Calculated properties

According to DFT-HSE06, a neutral Cs-site vacancy (VCs) in Cs2Hg3I8 (Cm) (26-atom supercell, elemental reference states) (remark: doubtful: it includes the strain energy of another functional's geometry) has an E_f of 4.87 eV.
According to DFT-r2SCAN, a neutral Al-on-Ga antisite defect (AlGa) in BaZnGa2Al (I-4m2) (25-atom supercell, elemental reference states) has an E_f of 0.40 eV.
According to PET-OMAD-S (machine-learned potential), a neutral Si-site vacancy (VSi) (next to 1 Mo, 5 Si and 4 W) in WMoGeSi3 (P4/mmm) (48-atom supercell, elemental reference states) has an E_f of 2.51 eV.
At the rVV10 level, a neutral Se-site vacancy (VSe) (site 5 of 6) in In3Ga5Se6S2 (Pm) (32-atom supercell, elemental reference states) shows an E_f of 1.81 eV.